DFT results

crystal  space group  case  theory  remark  ΔE_f [eV/atom]
BaSr5Sn2Te8  #38  -  HSE06  -  -1.52
Zr3ZnP  Cmcm  -  BLYP  doubtful: it includes the strain energy of another functional's geometry  -0.59
Sc2IrPt  P4/mmm  -  r2SCAN  -  -1.23
Hf2TiRu6Fe3C3  #12  -  vdW-DF2  doubtful: it includes the strain energy of another functional's geometry  -0.20
Ti2VSn2S10  #12  isolated sheet, 1 layer  LDA  doubtful: it includes the strain energy of another functional's geometry  -0.93
K3OBr  #127  -  HSE06  -  -1.37
Hf3CSb  #63  -  r2SCAN  -  -0.81
NaAgIn2Te4  I-42m  -  PBEsol  -  -0.34
Sc6WSb2  #189  -  HSE06  doubtful: it includes the strain energy of another functional's geometry  -0.60
Nb3W3Mo2  #71  -  r²SCAN+D3(BJ)-ATM  -  -0.08
Sn2GeSi3N8  #9  -  r2SCAN  doubtful: two programs disagree under PBEsol  -0.56
Sc5Co2  #15  -  HSE06  doubtful: it includes the strain energy of another functional's geometry  -0.09
MgTi  #129  -  LDA  doubtful: it includes the strain energy of another functional's geometry  0.04
Mg3Ga  #63  -  LDA  doubtful: it includes the strain energy of another functional's geometry  -0.11
MgSn2As2  #166  -  SG4  doubtful: it includes the strain energy of another functional's geometry  -0.25
Fe4Pt3Cu2  #12  -  PBEsol  -  -0.08